First-principles data

gas-phase reaction AsMe3 + H2O → AsMe2(OH) + CH4 | transition-state theory on r2SCAN-D4//PBE0-D3(BJ) (remark: not checked against measurements; the barrier from the reactants' complex may be much higher) | log10 of the rate per molecule in s⁻¹ under 100 Pa of the co-reactant (200 °C) -22.5 | log10 of the rate per molecule in s⁻¹ under 100 Pa of the co-reactant (300 °C) -18.0 | log10 of the rate per molecule in s⁻¹ under 100 Pa of the co-reactant (400 °C) -14.8
gas-phase reaction TiEt4 + HF → TiEt3F + C2H6 | transition-state theory on r2SCAN-D4//ωB97M-V (remark: not checked against measurements; the reactants first form a complex; the barrier from the reactants' complex may be much higher) | log10 of the rate per molecule in s⁻¹ under 100 Pa of the co-reactant (200 °C) 3.8 | log10 of the rate per molecule in s⁻¹ under 100 Pa of the co-reactant (300 °C) 3.5 | log10 of the rate per molecule in s⁻¹ under 100 Pa of the co-reactant (400 °C) 3.3
gas-phase reaction Ru(EtCp)Me(CO)2 + NH3 → RuMe(NH2)(CO)2 + EtCpH | transition-state theory on ωB97M(2)//PBE0-D3(BJ) (remark: not checked against measurements; the saddle lies below the separated products; the barrier from the reactants' complex may be much higher) | log10 of the rate per molecule in s⁻¹ under 100 Pa of the co-reactant (200 °C) -17.5 | log10 of the rate per molecule in s⁻¹ under 100 Pa of the co-reactant (300 °C) -14.1 | log10 of the rate per molecule in s⁻¹ under 100 Pa of the co-reactant (400 °C) -11.7
gas-phase reaction Rh(Me-amd)(CO)2 + H2 → RhH(CO)2 + HMe-amd, Me-amd: N,N'-dimethylacetamidinato | transition-state theory on ωB97M-V//PBE0-D3(BJ) (remark: not checked against measurements; the saddle lies below the separated products; a lower saddle may have been missed; oxidative addition wasn't searched) | log10 of the rate per molecule in s⁻¹ under 100 Pa of the co-reactant (200 °C) -4.9 | log10 of the rate per molecule in s⁻¹ under 100 Pa of the co-reactant (300 °C) -3.4 | log10 of the rate per molecule in s⁻¹ under 100 Pa of the co-reactant (400 °C) -2.3